Calculated properties

[r²SCAN on HSE06 geometries] ZnO, sodium–sodium complex (Na(Zn)–Na(Zn)), charge -1, spin 1/2, about Cs symmetry, nucleus: O with 3 Zn at 1.92 to 1.93 Å and 1 Na at 2.19 Å, 3.3 Å from the atom with the most spin (remark: in a test radical the isotropic part was over 25% off the all-electron value): isotropic ¹⁷O hyperfine coupling a = -5.48 MHz, axial ¹⁷O hyperfine coupling b (A∥ = a + 2b) = -6.80 MHz
[HSE06 hybrid DFT] monoclinic HfO₂, scandium–tungsten complex (Sc(Hf)–W(Hf)), charge 0, spin 1/2, about C1 symmetry, nucleus: O with 1 W at 2.13 Å and 3 Hf at 2.17 to 2.28 Å, 2.13 Å from the atom with the most spin: isotropic ¹⁷O hyperfine coupling a = -0.42 MHz, axial ¹⁷O hyperfine coupling b (A∥ = a + 2b) = -5.10 MHz, quadrupole coupling eQVzz/h of ¹⁷O = -2.46 MHz, field-gradient asymmetry η = 0.14, net spin on the atom (in its Voronoi cell) = 0.038 electrons, net p spin on the atom (in its PAW sphere) = 0.012 electrons
[PBEsol on HSE06 geometries] low quartz (SiO₂), sulfur–zirconium complex (S(O)–Zr(Si)), charge +1, spin 1/2, about C1 symmetry, nucleus: O with 2 Si at 1.61 to 1.62 Å, 3.24 Å from the atom with the most spin: isotropic ¹⁷O hyperfine coupling a = -7.82 MHz, axial ¹⁷O hyperfine coupling b (A∥ = a + 2b) = -2.99 MHz, quadrupole coupling eQVzz/h of ¹⁷O = -5.06 MHz, net spin on the atom (in its Voronoi cell) = 0.023 electrons
[HSE06 hybrid DFT] monoclinic ZrO₂, magnesium–niobium complex (Mg(Zr)–Nb(Zr)), charge -2, spin 1/2, about C1 symmetry, nucleus: O with 1 Zr at 1.98 Å, 1 Nb at 1.99 Å and 1 Mg at 2.16 Å, 1.99 Å from the atom with the most spin: isotropic ¹⁷O hyperfine coupling a = 4.04 MHz, axial ¹⁷O hyperfine coupling b (A∥ = a + 2b) = -4.04 MHz, net spin on the atom (in its Voronoi cell) = 0.034 electrons, net s spin on the atom (in its PAW sphere) = -0.001 electrons, net p spin on the atom (in its PAW sphere) = 0.004 electrons